Calculated properties

Within r2SCAN+rVV10, cubic HgGa3 (Pm-3m) is found to have a magnetic moment of 0.00 μB per atom.
Within r2SCAN+rVV10, trigonal Ag5HgSbO6 (P-31c) is found to have a magnetic moment of 0.00 μB per atom.
Within r²SCAN, trigonal Li2CdSe2 (P3m1) is found to have a magnetic moment of 0.00 μB per atom.
Within PBEsol, hexagonal CaNiAs (P63/mmc) is found to have a magnetic moment of 0.00 μB per atom.
monoclinic Nd2TiO2Se3 (C2/m) was studied in r²SCAN (remark: 4f moments left out), where its magnetic moment equals 0.00 μB per atom.
Within r2SCAN+rVV10, orthorhombic NaLi2NiGe3 (Cmcm) is found to have a magnetic moment of 0.00 μB per atom.
Within r²SCAN, tetragonal LiTiNb2In2 (P4/mmm) is found to have a magnetic moment of 0.00 μB per atom.
Within optB86b-vdW, rhombohedral Pb3Se2Br2 (R-3m) is found to have a magnetic moment of 0.00 μB per atom.